DFT results

Task: estimate the DFT-r2SCAN result for the (001) surface of CaLu2O4 (space group Cmcm).
Answer: surface energy 1.2 J/m2

Task: estimate the DFT-r2SCAN result for the (105) surface of Be8Sn7GeAs16 (space group No. 82).
Answer: surface energy 0.9 J/m2

Q: What does DFT-r2SCAN give for Mg2Si2As3P (space group No. 5)?
A: The density is 3.29 g/cm³, the energy above competing phases is 2 meV/atom and the cohesive energy is 3.54 eV/atom.

Task: estimate the DFT-r2SCAN result for SrCuTe2 (space group No. 129).
Answer: density 5.70 g/cm³, cohesive energy 3.52 eV/atom and states at Fermi level 0.15 per eV per atom

Task: estimate the r2SCAN+D4 result for monoclinic diarsenic triselenide.
Answer: energy of a vacancy of Se in a face 0.85 eV

Q: What does DFT-r2SCAN give for strontium zincate (space group No. 62)?
A: The electrons' distance to the next band at their edge is 1.69 eV, the holes' least distance to the next band, among the states near their edge is 0.00 eV, the hole mass in the lightest direction is 0.85 mₑ, the hole mass in the heaviest direction is 38.24 mₑ, the distance from the holes' edge to the other spin's is 0.00 eV and the holes' distance to the next band at their edge is 0.00 eV.

Task: estimate the DFT-r2SCAN result for the (0001) surface of CaZn2Sb2 (space group P-3m1).
Answer: ionization potential 4.5 eV

Q: What does the study of adsorption in HSE06 (starting from r2SCAN+rVV10's structures) give for the (100) surface of Bi2SeS2 (space group No. 62) (slab: large)?
A: The adsorption energy of CO by HSE06 is 0.03 eV.

Task: estimate the a learned potential, at 300 K with vibrations, on a structure that the potential relaxed and DFT didn't result for Eu3InO (space group No. 221).
Answer: volume at 300 K with vibrations by a learned potential 26.67 Å³ per atom

Task: estimate the DFT-r2SCAN result for Ag3Au4 (space group Immm).
Answer: formation energy -0.1 eV/atom

Task: estimate the the study of doping limits (r2SCAN, against HSE06's band edges) result for Ag2ZnGeTe4 (space group I-4).
Answer: n-type doping limit below the conduction-band bottom 0.211 eV and p-type doping limit above the valence-band top -0.13 eV

Q: What does r2SCANh give for Mg15CdSn16O48 (space group R3)?
A: The calculated band gap with spin-orbit coupling is 4.12 eV, the density is 5.78 g/cm³ and the energy above competing phases is 16 meV/atom.